Calculated properties

rev-vdW-DF2 predicts that NaS2Sc (space group P-3m1) has a calculated lowest direct bandgap of 2.362 eV.
hybrid DFT (HSE06) gives Ca5OSe4 (space group I-4m2) a calculated lowest direct bandgap of 3.813 eV.